DFT results

HSE12 predicts that Rb2AsGeH (space group P21/m, No. 11) has a computed min. direct gap of 1.102 eV.
PET-OMat-S (machine-learned potential) predicts that Cr3Pt2Pd5 (space group P4/mmm, No. 123) has a minimum optical phonon frequency ω_min at the Γ point (imaginary modes negative) of 46.74 cm⁻¹.
SCAN gives W3Pt (space group Pm-3n, No. 223) (lattice fixed to that of V3Pt) a computed VBM–CBM gap of 0.00 eV.
PET-MAD-S 1.6 (machine-learned potential) predicts that HgZn5Se2Te4 (space group P3m1) has a minimum optical phonon frequency ω_min at the Γ point (imaginary modes negative) of 22.14 cm⁻¹.